First-principles data

With r2SCAN+rVV10, we obtain for a hexagonal Hf3Al3C5(0001)/cubic TaN(100) junction a work of separation of 2.28 J/m², a shortest distance across of 1.87 Å and a contact potential of 0.00 eV. Calculations on a TiO2(101) [I41/amd]/orthorhombic ScAlN2(100) [wurtzite (11-20)] junction with r2SCAN+rVV10 yield a work of separation of 1.64 J/m², a shortest distance across of 1.83 Å and an interface dipole of 2.01 eV. With r2SCAN+rVV10, we obtain for I-42d CuGaSe2(110) on P21/c Ba2TiO4(10-1) a work of separation of 0.98 J/m², a shortest distance across of 1.84 Å and an interface dipole of 2.56 eV. Calculations on a tetragonal ZnCN2(110)/cubic SrTiO3(110) junction with r2SCAN+rVV10 yield a work of separation of 0.89 J/m², a shortest distance across of 1.97 Å and an interface dipole of 1.38 eV. Calculations on a monoclinic BaTi2O5(10-1)/rhombohedral NaInSe2(10-14) junction with r2SCAN+rVV10 yield a work of separation of 1.07 J/m², a shortest distance across of 2.18 Å and an interface dipole of -0.70 eV. With r2SCAN+rVV10, we obtain for an orthorhombic In4Te3(010)/monoclinic Li3TaO4(001) junction a work of separation of 0.29 J/m², a shortest distance across of 2.23 Å and an interface dipole of 1.23 eV. Calculations on a tetragonal Nb4N5(100)/hexagonal Tc(10-10) junction with r2SCAN+rVV10 yield a work of separation of 3.21 J/m², a shortest distance across of 1.98 Å and a contact potential of -0.13 eV. With r2SCAN+rVV10, we obtain for an antiperovskite Sr3BiN(110)/zinc-blende AlSb(110) junction a work of separation of 0.60 J/m², a shortest distance across of 2.88 Å and an interface dipole of -2.36 eV. Calculations on a tetragonal FePt(001)/double perovskite Ca3WO6(010) junction with r2SCAN+rVV10 (remark: this method failed a lab check: work of separation) yield a work of separation of 2.00 J/m². Calculations on I-42m Ag2BaGeS4(001) on Fm-3m BaSe(100) with r2SCAN+rVV10 yield a work of separation of 0.54 J/m², a shortest distance across of 2.72 Å and an interface dipole of 1.00 eV. Calculations on a hcp Os(0001)/1T-PtTe2(0001) junction with r2SCAN+rVV10 yield a work of separation of 1.96 J/m², a shortest distance across of 2.64 Å and a contact potential of 1.02 eV. With r2SCAN+rVV10, we obtain for a fcc Cu(100)/orthorhombic GeAsSe(001) junction (remark: this method failed a lab check: work of separation) a work of separation of 1.02 J/m². Calculations on CuAu(101)/RuB2(210) with r2SCAN+rVV10 yield a work of separation of 2.64 J/m², a work of adhesion (at most twice the metal's surface energy) of 2.64 J/m², a contact angle of 29 degrees and a spacing of 1.36 Å. With r2SCAN+rVV10, we obtain for a cubic ErNiSb(110)/cubic BP(110) junction a work of separation of 2.18 J/m², a shortest distance across of 2.16 Å and an interface dipole of -1.69 eV. With r2SCAN+rVV10, we obtain for a hexagonal Ti2GaC(0001)/perovskite NdScO3(100) junction (remark: this method failed a lab check: work of separation) a work of separation of 2.45 J/m². Calculations on a hexagonal Ti5Si3(10-11)/mullite-type Bi2Al4O9(001) junction with r2SCAN+rVV10 (remark: this method failed a lab check: work of separation) yield a work of separation of 3.23 J/m².